At the PBEsol+DMFT level, cubic Hf-Mn-Al compound HfMn₄Al [#216] shows a largest lasting moment of a d shell in the paramagnet of 0.794 μB and a largest instantaneous moment of a d shell of 2.167 μB.